DFT results

1. uncovered (110) face of tantalum, surface Ta atom (bonded to 10 Ta, and to O of the adsorbate; 0.1 Å above the adsorbate-free surface's top heavy atom; one of 3 alike) beside adsorbed atomic O, coverage 0.81 per nm²: PBEsol ΔSCF on r2SCAN+rVV10 geometries BE(Ta 4f7/2) relative to the Fermi edge with single-line experimental calibration 22.32 eV, ΔEB(Ta 4f7/2) relative to the substrate line 0.75 eV